| formula | symmetry | theory | ⟨d⟩ from the Sn site to its 10 NNs [Å] |
|---|---|---|---|
| Cu2SnTe3 | P21/m | rev-vdW-DF2 | 3.192 |